Computed values

r2SCAN run on YNi2Ge (space group P63/mmc) finished: phonon-limited resistivity at 300 K = 16 μΩ cm
r2SCAN run on TiMo3CN (space group Imm2) finished: phonon-limited resistivity at 300 K = 37 μΩ cm
PBEsol run on SrMgPtGe2 (space group I-4m2, #119) finished: phonon-limited resistivity at 300 K = 18 μΩ cm
PBEsol run on ordered Zr0.5Hf0.5N (space group R-3m, #166) finished: phonon-limited resistivity at 300 K = 13 μΩ cm
r2SCAN run on LaRhZnGe2 (space group I-4m2, #119) finished: phonon-limited resistivity at 300 K = 56 μΩ cm
PBEsol run on ZrIn2Ga (space group P4/mmm, #123) finished: phonon-limited resistivity at 300 K = 18 μΩ cm
PBEsol run on SrRuIrSi2 (space group I-4m2) finished: phonon-limited resistivity at 300 K = 19 μΩ cm
r2SCAN run on MgLaRhSi2 (space group I-4m2, #119) finished: phonon-limited resistivity at 300 K = 25 μΩ cm
PBEsol run on WRu3 (space group Pmmn, #59) finished: phonon-limited resistivity at 300 K = 24 μΩ cm
r2SCAN run on Zr2CO (space group R3m, #160) (remark: doubtful) finished: phonon-limited resistivity at 300 K = 41 μΩ cm
PBEsol run on HfAuZn2 (space group F-43m, #216), in the HfPdZn2 lattice finished: phonon-limited resistivity at 300 K = 25 μΩ cm
PBEsol run on BaSrGa2Sn2 (space group P4mm, #99) finished: phonon-limited resistivity at 300 K = 71 μΩ cm
r2SCAN run on ZrVW (space group P4/nmm, #129), in the TiVW lattice finished: phonon-limited resistivity at 300 K = 35 μΩ cm
PBEsol run on ScZn2Ga (space group P4/mmm) finished: phonon-limited resistivity at 300 K = 16 μΩ cm
PBEsol run on Ta2W2CN3 (space group P3m1, #156) finished: phonon-limited resistivity at 300 K = 53 μΩ cm
r2SCAN run on Sc2NS (space group P6_3/mmc, #194) finished: phonon-limited resistivity at 300 K = 27 μΩ cm